Crystal	Symmetry	Case	Method	Remark	Transition level above valence band (+4/0) [eV]	Transition level below conduction band (+4/0) [eV]	Transition level above valence band (0/-1) [eV]	Transition level below conduction band (0/-1) [eV]	Transition level above valence band (-1/-2) [eV]	Transition level below conduction band (-1/-2) [eV]
rutile HfO2	P42/mnm	C(O)	DD-RSH-CAM	further charges may be stable	3.54	3.32	3.55	3.31	4.21	2.66